Calculated properties

compound  case  functional  remark  removal energy (at the easiest site found, with any ligands taken from the surface) [eV]
initially bare Co(0001), after adsorbing 9.5 Cl per nm²  removal of one surface atom as Co(g), 0.63 nm² cell  RPBE//r2SCAN+rVV10  not checked against measurements; an upper bound; its electronic state is in doubt  4.78
F-covered Nb(110) at a coverage of 13.0 F atoms/nm², starting from the clean surface  removal of one surface atom as NbF3(g), surface unit cell of 0.92 nm²  rev-vdW-DF2//r2SCAN+rVV10  not checked against measurements; an upper bound  7.46
(2×1)-reconstructed Ge(100) with one Cl on every dimer atom after Cl→F exchange of 6.3 per nm²  removal of one surface atom as GeF2(g), surface unit cell of 1.28 nm²  rev-vdW-DF2//r2SCAN+rVV10  not checked against measurements; an upper bound  1.84
silicon (111) surface, initially bare with a (2×2) adatom and rest-atom structure, with 19.5 × 10¹⁴ F atoms/cm² adsorbed  removal of one surface atom as SiF4(g), surface unit cell of 1.53 nm²  HSE06//r2SCAN+rVV10  not checked against measurements; a rebuilt layer, which a real surface needn't reach; an upper bound  0.87